Li$_3$SnGe$_2$ (I4$_1$/a) by rev-vdW-DF2 → net magnetization 0.00 μB/atom